{"compound": "tetragonal Sc2Rh5B2Ge", "space_group": "#127", "system": "tantalum incorporated on the scandium sublattice, site fraction 1/8", "method": "r2SCAN meta-GGA", "remark": "doubtful", "substitution energy [eV]": 1.95}
{"compound": "Ga4BP4Sb", "system": "(11-20)-oriented film, around 8 Å in thickness, indices relative to the ordered structure's axes, outermost P exchanged for N", "method": "HSE06 hybrid DFT", "calculated lowest direct band-gap energy E_dir [eV]": 0.914}